First-principles data

Cu1 Si2 Zr1 [#129] (relaxed using the r2SCAN functional) was studied in DFT-HSE06, where its ⟨vF⟩ equals 6.98 ×10⁵ m/s.

An O atom (bonded to 1 In and 3 Zn; 3.05 Å from the defect) (the higher in shift of 2 such) at an O vacancy (charge 0; the missing O was bonded to 1 In and 3 Zn; nearest metals Zn at 1.4 Å, Zn at 1.8 Å, In at 2.0 Å, Zn at 2.5 Å and Zn at 3.1 Å) in amorphous oxide of In and Zn in the atomic ratio 1:3 was studied in DFT-r2SCAN (remark: not checked against measurements; a learned potential made the glass; the structure isn't a minimum in HSE06; with the core hole its sign may differ), where its initial-state O 1s core-level binding energy shift relative to the O average in the defect-free film equals 0.69 eV and its O 1s binding energy shift in the initial-state approximation, relative to the same atom without the defect equals 0.27 eV.

As on N's site next to P on N's site in wurtzite GaN [P63mc] (charge +2, C1 symmetry, local vibrational mode: the 2nd highest of 2, in a phonon gap) was studied in DFT-r2SCAN, where its kinetic energy distribution (KED) fraction for the P atom in the defect equals 0.77, its fraction of the mode's kinetic energy on a Ga atom 2.25 Å from the defect's P atom equals 0.10, its fraction of the mode's kinetic energy on a Ga atom 2.26 Å from the defect's P atom equals 0.10 and its angle between the c axis and the displacement of the defect P atom equals 31 deg.

Within DFT-HSE06, a strontium-on-aluminum substitution in wurtzite AlN [#186] (ground-state configuration in each charge state) (remark: not checked against measurements) is found to have an Ω_rel for q = +1 with EF at the valence-band maximum of 16.3 Å^3, a relaxation volume in charge state +1 with the Fermi level at the conduction band minimum of 23.3 Å^3, a rate of change of the formation energy with equibiaxial tensile strain in (001), charge +1, Fermi level at the top of the valence band of -228 meV/%, a strain sensitivity of the defect formation energy under [100] uniaxial tensile stress, signed minimum over orientations (q = +1, Fermi level at VBM) of -84 meV/% and a max. dE_f/dε over orientations (uniaxial stress ∥ [100], tensile ε > 0, q = +1, EF = E_VBM) of -79 meV/%.